First-principles data

PBEsol with the coupling to phonons predicts that Nb2Mo2C3 (C2/m) has an electronic specific heat coefficient γ of 13.30 mJ/(mol K²).
PBEsol with the coupling to phonons predicts that tetragonal Ba-La-In compound BaLa5In2 (P4/mmm, #123) has an electronic specific heat coefficient γ of 46.38 mJ/(mol K²).